| formula | symmetry | case | theory | remark | result |
|---|---|---|---|---|---|
| Te₂Se | P6₃mc | at 6 GPa | HISS | - | calculated direct band gap 0.578 eV |
| AgNbHf | P4/nmm | - | mBEEF | - | density of states within about 0.2 eV of the Fermi energy 0.781 states/eV per atom |
| Sc₂EuO₄I | P4/mmm | - | r2SCAN | - | calculated electronic band gap 0.68 eV |
| Mo₃Ti₂Nb₄ | P3̄m1 | - | PBEsol | without LO-TO splitting | highest phonon wavenumber at q = 0 (without LO–TO splitting) 250 cm-1 |
| BiSn₃In₂Au₄Sb₂ | I4̄2m | - | PBEsol | - | isotropic aggregate VP 2.986 km s⁻¹; transverse sound velocity vt of the polycrystalline aggregate 0.980 km s⁻¹; elastic Debye temperature θD 113.3 K |
| Al₂Zn₂La | I4/mmm | - | MS-PBEl | - | density of states within about 0.2 eV of the Fermi energy 0.288 states/eV per atom |
| PdAu | I4₁/amd | - | HSE06 | doubtful | average electron speed at the Fermi level 7.721 10⁵ m/s |
| CuRb₅SbAs | R3m | - | PBEsol | - | effective mass of electrons 0.18 mₑ |
| CuFr₅O₂Po | P4/mmm | - | HSE06 | - | calculated electronic band gap 1.30 eV |
| Ti₂TaSiC₄ | P3m1 | - | PBEsol | without LO-TO splitting | highest phonon wavenumber at q = 0 (without LO–TO splitting) 753 cm-1 |
| GeZr₄S₃Se₇ | P3m1 | - | vdW-DF2 | - | formation energy -1.23 eV/atom |
| NiAs-type BiRh | - | - | PBEsol | - | lowest ω_opt(Γ) (< 0 if imaginary) 101.4 cm-1 |